| Crystal | Symmetry | Method | Hyperbolic bandwidth [eV] | Interband ε2 averaged over 800–2500 nm |
|---|---|---|---|---|
| Mg3Ni9GeC2 | P-3m1, no. 164 | r2SCAN meta-GGA | 0.00 | 45 |
| La2Cu3Al | P63/mmc, no. 194 | r2SCAN meta-GGA | 0.00 | 44 |
| LaPd2Zn2 | I4/mmm, no. 139 | r2SCAN meta-GGA | 0.00 | 36 |
| Sr2LaMg9 | R-3m, no. 166 | r2SCAN meta-GGA | 0.00 | 44 |